We ran HSE06+SOC on negative charge carriers (e⁻) in ordered Sb<sub>2</sub>Se<sub>1.5</sub>S<sub>1.5</sub> (P2<sub>1</sub>/m) and found that its maximum PF/τ at 300 K is 7.4 ×10¹⁰ W/(m K² s), its maximum PF/τ at 600 K is 15 ×10¹⁰ W/(m K² s) and its maximum PF/τ at 900 K is 24 ×10¹⁰ W/(m K² s).
We ran DFT (r2SCAN) on Mg<sub>2</sub>CdZnO<sub>4</sub> (I-42m) (T = 600 K) and found that its phonon frequency at 50% of cumulative κ<sub>lat</sub> (grain size 100 nm) is 118 1/cm and its phonon frequency at 90% of cumulative κ<sub>lat</sub> (grain size 100 nm) is 264 1/cm.
We ran DFT-PBEsol on YFeCo3B (P6/mmm) and found that its room-temperature resistivity is 140.0 uOhm cm.
When Nb<sub>2</sub>Rh<sub>2</sub>GaSb (I-42d) is calculated with DFT (r2SCAN), the highest polar LO phonon frequency is 274 1/cm.